HSE gives the barium tantalum oxide Ba5Ta4O15 (space group P-3m1) a calculated direct band gap of 4.57 eV, a calculated Eg (with SOC) of 4.45 eV and a calculated Eg^dir (with SOC) of 4.47 eV. Measurements on it find an optical gap of 3.97 eV (hexagonal layered perovskite, powder, 298 K, UV-vis diffuse reflectance).
r²SCAN predicts that Sc3SnC (space group Pm-3m) has an electron occupation of the 3d subshell per scandium atom of 1.8, a mean energy of the filled scandium 3d states measured from the Fermi level of -2.48 eV, an electron occupation of the 5s subshell per tin atom of 1.4, a mean energy of the filled tin 5s states measured from the Fermi level of -8.17 eV, an electron occupation of the 5p subshell per tin atom of 3.4 and a mean energy of the filled tin 5p states measured from the Fermi level of -2.81 eV.
r²SCAN predicts that the calcium gallium aluminum germanide Ca2Ga3Al4Ge (space group P-4m2) has a cell volume per atom of 20.3 Å^3/atom.
r²SCAN+rVV10 predicts that Ni2SSe2Ta (space group P2_1/m) has a bulk modulus of 46 GPa.